CsSbSr (space group P63/mmc) was studied in MACE-MPA-0 (machine-learned potential) (remark: without LO-TO splitting), where its highest optical phonon frequency at Γ equals 102 cm^-1. Within hybrid DFT (HSE06), Fe2WCSn (space group P4/mmm) (on the lattice of Fe2CrCSn) is found to have a polycrystalline shear wave velocity of 2.970 km/s and an elastic Debye temperature θD of 404.7 K. AsGa7Sb6 (space group I-4m2) was studied in TASK, where its calculated minimum direct band gap equals 0.695 eV. Within DFT (r2SCAN), Ga8HfMn3 (space group P3m1) is found to have an average volume per atom of 16.2 Å3/atom. Within DFT-PBEsol, Zr3Pd5 (space group P4/mmm) (+2.25% uniaxial strain along [110], other dimensions held) is found to have a calculated E_gap of 0.00 eV. BrHILu (space group P3m1) was studied in rev-vdW-DF2, where its average volume per atom equals 23.0 Å3/atom. ClCsO2 (space group Cmcm) was studied in GLLB-SC (remark: doubtful: the differences between the cells may be largely numerical noise or rounding), where its orientationally averaged effective hole mass (harmonic average) equals 2.839 m₀. Within rev-vdW-DF2, ordered NiSe1.5S0.5 (space group C2/m) (ordered, space group C2/m, 33% unlike pairs) is found to have an E_f of -0.33 eV atom⁻¹. Within DFT-PBEsol, delafossite CuInO2 (space group R-3m) (+1.12% shear strain between [0001] and [11-20]) is found to have an energy difference ΔE with respect to the unstrained lattice of 0.096 meV per atom and a tangential stress of 0.202 GPa. Within SCAN, ClMgO6Tl (space group P312) is found to have an average volume per atom of 10.8 Å3/atom. Within r2SCAN+D3(BJ), C3I3N3 (space group R-3c) (at 4.5 GPa) is found to have an average volume per atom of 18.1 Å3/atom. Within MS-PBEl, HfNbSe2Te2 (space group Cm) is found to have a mean density of states in a window of roughly ±0.2 eV centred on EF of 0.473 states/eV per atom.